* Mg6AuPd (P4/mmm, no. 123): PBEsol cell volume per atom 18.4 Å³/atom
* TiGa (P4/mmm), on the lattice of MnGa: PBEsol computed VBM–CBM gap 0.00 eV
* Mo6PbS8 (R-3, no. 148), +2.4% biaxial strain in the (0001) plane, other dimensions held: PBEsol total energy per atom referenced to zero strain 9.743 meV per atom, direction-averaged in-plane stress σ_ip (positive for tension) 3.309 GPa
* CsBiF6 (R-3, no. 148): PBEsol computed VBM–CBM gap 2.99 eV
* KInSn (F-43m): PBEsol (remark: doubtful) density of electronic states g(E) within roughly 0.2 eV on either side of the Fermi level 0.057 states/eV per atom
* ZnSnN2 (R3m): PBEsol (remark: without LO-TO splitting) maximum zone-center phonon frequency (no LO-TO splitting) 621 cm-1
* Sr2AlNbO6 (P4/mmm, no. 123): PET-OMAD-S (machine-learned potential) cell volume per atom 11.9 Å³/atom
* Cs2AgYCl6 (Fm-3m, no. 225): PBEsol (remark: without LO-TO splitting) maximum zone-center phonon frequency (no LO-TO splitting) 294 cm-1